Calculated properties

- Pd7Pb (I4/mmm): r2SCAN+SOC volume 15.8 Å³ per atom
- CaLiAs (I4/mmm): PET-OMAD-S (machine-learned potential) (remark: without LO-TO splitting) highest zone-center phonon 365 cm⁻¹
- ordered AlP0.25As0.25Sb0.5 (R3m): DFT (r2SCAN) lowest optical phonon at the zone centre (negative if imaginary) 47.38 cm⁻¹, mean lattice thermal conductivity at 300 K 28.54 W/(m K), lattice thermal conductivity across the c axis at 300 K 33.36 W/(m K), mean lattice thermal conductivity at 300 K with a single isotope of each element 28.92 W/(m K)
- AlS (aluminum monosulfide) (P6_3/mmc), under 3 GPa: DD-RSH-CAM theoretical smallest direct gap 3.438 eV
- In4AlP4As (Imm2): r2SCANh volume 25.0 Å³ per atom
- PdTaNbS4Se2 (Cm): rev-vdW-DF2 volume 20.2 Å³ per atom
- Pb6S2Se3Te (C2/m): PET-OMat-S (machine-learned potential) (remark: without LO-TO splitting) highest zone-center phonon 172 cm⁻¹
- GaAl3As4 (P-43m): PET-OMat-S+D3(BJ) (machine-learned potential) volume 22.8 Å³ per atom
- ordered SrPdSb0.5As0.5 (C2/m): PET-OMAD-S (machine-learned potential) volume 24.9 Å³ per atom
- ordered Ga0.5Al0.5As0.5Sb0.5 (P3m1), (0001) biaxial strain, ε∥ = -3.6%, ε⊥ = 0: DFT (PBEsol) energy relative to the unstrained cell 36.01 meV/atom, mean in-plane stress, positive in tension -6.513 GPa
- MoTlOCl4 (C2), under biaxial strain of -1.5% in the (100) plane: optB86b-vdW+U largest spin moment on one atom 0.930 μB
- BaFe2C2 (I4/mmm), under biaxial strain of +3% in the (001) plane: MACE-MPA-0 (machine-learned potential) volume 15.0 Å³ per atom